[B2GP-PLYP-D3(BJ)//ωB97X-D3(BJ)] gas-phase ion-pair formation e⁻ + SnMe3Br → SnMe2Br⁺ + CH3⁻ + e⁻ (remark: not checked against measurements): thermochemical threshold energy at 0 K = 9.78 eV
[DFT (r2SCAN)] amorphous In-Ga-Zn oxide (In:Ga:Zn = 2:1:1), O atom (bonded to 2 In and 1 Ga at 1.86 to 2.14 Å), defect-free, quenched sample 1 (remark: such values missed their lab check; a learned potential made the glass): quadrupole coupling C_Q of ¹⁷O = 5.81 MHz, field-gradient asymmetry η = 0.27